First-principles data

HSE06-D3(BJ)//r²SCAN+rVV10 with a CCSD(T) cluster correction predicts that the etch step (*O)3Si(OCH3) + HF(g) + NH3(g) → (*O)3SiF + CH3OH(g) + NH3(g) (HF replacing OCH3, with NH3 as the proton's relay) on (101) face of α-cristobalite SiO2 carrying 4.9 OCH3 per nm² (1.63 nm² cell) (remark: r2SCAN+rVV10 missed its lab check on barriers; the saddle covers only part of the step) has an Ea (from the adsorbed state) of 0.56 eV, a ΔETS vs. isolated reactants of -0.37 eV, a reverse barrier from the adsorbed products of 0.60 eV and a largest forward energy span between any two states of the reaction profile, including desorption of 0.73 eV.
HSE06-D3(BJ)//r²SCAN+rVV10 predicts that the reaction Si2Cl6 → SiCl3* + SiCl3* (dissociative adsorption; SiCl3 = trichlorosilyl) on uncovered MgO(100) surface (1.41 nm² cell) (remark: r2SCAN+rVV10 missed its lab check on barriers) has a forward barrier from the beginning of the reaction path of 0.64 eV, an energy of the transition state above the separated reactants of -0.26 eV, a reverse barrier (from the adsorbed state) of 2.11 eV and an overall barrier height, largest energy difference between any state and a later, higher one of 0.64 eV.
HSE06-D3(BJ)//r²SCAN+rVV10 predicts that the ligand transfer F* + SiCl2(CH3)2 → Cl* + SiFCl(CH3)2, which hands Cl to a top Ga atom (originally bonded to 3 F and 2 O) on fluorinated β-Ga2O3(010) with 11.6 F/nm² (1.37 nm² cell) (remark: r2SCAN+rVV10 missed its lab check on barriers; the surface is metastable, as it has a lower form) has an Ea from the adsorbed state of 0.17 eV, a ΔETS (relative to the separated reactants) of -0.74 eV and a reverse barrier from the adsorbed products of 0.46 eV.
rev-vdW-DF2//r²SCAN+rVV10 gives the etch step *InF3 + HF(g) → *InF3-F + H (on 1 O) (HF splitting its H-F bond) on fluorinated bixbyite In2O3(111), with 10.1 F per nm² (at a site with one In that starts bonded to O at 2.09, O at 2.17, O at 2.29, F at 2.11, F at 2.16 and F at 2.24 Å, 1.78 nm² cell) (remark: not checked against measurements; a barrierless path may exist; a higher saddle may lie on the way; a lower path may exist; a surface atom is also pulled from its site; the surface has many forms, and lower ones may exist) an Ea (from the adsorbed state) of 1.20 eV, a ΔETS vs. isolated reactants of 0.38 eV and a reverse barrier of 0.52 eV.
rev-vdW-DF2//r²SCAN+rVV10 gives the reaction GeH3C4H9(g) → GeH2C4H9* + H* (dissociative adsorption) at the two atoms of one dimer (bare Ge and bare Ge) on 2×1-reconstructed clean Ge(001) (2.56 nm² cell) (remark: r2SCAN+rVV10 missed its lab check on barriers) an Ea from the adsorbed state of 0.63 eV, an energy of the transition state above the separated reactants of 0.01 eV, a reverse barrier of 1.59 eV and an overall barrier height, largest energy difference between any state and a later, higher one of 0.63 eV.
HSE06-D3(BJ)//r²SCAN+rVV10 with a ωB97M-V cluster correction gives the etch step (*Si)SiF3 + Br(g) → *Si• + SiBrF3(g) (Br• breaking the last Si-Si back bond; once the site has reacted with 2 F2) on Si(100)-(2×1):F with one F on each dimer atom (1.18 nm² cell) (remark: r2SCAN+rVV10 missed its lab check on barriers; a barrierless path may exist; its electronic state is in doubt; semilocal DFT tends to lower or remove radicals' barriers) an Ea from the adsorbed state of 0.61 eV.
r²SCAN+rVV10 gives the reaction Cl* + H* → HCl (ligand's removal by adsorbed hydrogen; following HCl → Cl* + H*) on pristine Co(0001) surface (0.84 nm² cell) (remark: not checked against measurements) an E_act of 2.03 eV, a reverse barrier from the adsorbed products of 0.01 eV and a maximum uphill energy along the full pathway through desorption, from any state to any later one of 2.30 eV.
rev-vdW-DF2//r²SCAN+rVV10 predicts that the etch step (*NH)2(*O)Si(OH) + HF(g) + H2O(g) → (*NH)2(*O)SiF + H2O(g) + H2O(g) (HF replacing OH, with H2O as the proton's relay) on amorphous Si2N2O with 1.7 × 10¹⁴ NH2/cm², 3.4 × 10¹⁴ OH/cm² and 3.4 × 10¹⁴ NH/cm² (at the Si that starts bonded to O at 1.62, O at 1.66, N at 1.70 and N at 1.73 Å, whose 1.62 Å bond breaks, 1.18 nm² cell) (remark: r2SCAN+rVV10 missed its lab check on barriers; a higher saddle may lie on the way; its edge-sharing tetrahedra may be unusually reactive; one patch of a glass that a learned potential made; one site of one small amorphous model; the saddle may be that of another motion; the surface is metastable, as it has a lower form) has an Ea (from the adsorbed state) of 1.26 eV, a ΔETS vs. isolated reactants of -0.32 eV, a reverse barrier from the adsorbed products of 0.65 eV and a largest forward energy span between any two states of the reaction profile, including desorption of 1.34 eV.
r²SCAN+rVV10 predicts that the reaction O-H* + TiCl4 → O-TiCl3* + HCl (first ligand exchange) on hydroxylated hexagonal La2O3(0001), with 10.0 OH per nm² (1.20 nm² cell) (remark: this method missed its lab check on barriers; other bonds change too; the products lie above the transition state; the saddle covers only part of the step) has an Ea from the adsorbed state of 0.86 eV.
RPBE//r²SCAN+rVV10 predicts that the reaction O-TiCl3* + H2O → O-TiCl2(OH)* + HCl (co-reactant's ligand exchange; following O-H* + TiCl4 → O-TiCl3* + HCl; the grafted Ti is bonded to two O and one OH of the surface) on hydroxylated monoclinic ZrO2(001), with 7.5 bridging OH per nm² (1.07 nm² cell) (remark: r2SCAN+rVV10 missed its lab check on barriers; a lower path may exist; the barrier may be largely the molecule's release from another site) has an activation barrier (largest energy increase from a minimum to a saddle) of 1.34 eV, a ΔETS (vs. separated reactants) of 0.85 eV and a reverse barrier, largest rise from a minimum to a saddle of 0.32 eV.
r²SCAN+rVV10 predicts that the reaction SiHCl* → SiH* + Cl* (decomposition of an adsorbed fragment; the group's Cl moves to a surface Ge atom that is three or more bonds from its site) bridging neighbouring atoms of two dimers in one row (Ge and Ge) on otherwise clean Si(001)-2×1, with its top layer of Ge (2.36 nm² cell) (remark: this method missed its lab check on barriers; the reference surface relaxed to a lower form) has an E_act of 1.02 eV.
HSE06-D3(BJ)//r²SCAN+rVV10 gives the reaction SiH2Cl2 → SiH2Cl* + Cl* (dissociative adsorption) on clean anatase TiO2(101) (1.16 nm² cell) (remark: r2SCAN+rVV10 missed its lab check on barriers; other bonds change too) an activation energy Ea measured from the adsorbed state of 0.26 eV, a ΔETS (vs. separated reactants) of -0.59 eV, a reverse barrier from an intermediate of 1.10 eV and a largest energy rise from any state to any later state along the reaction coordinate of 0.26 eV.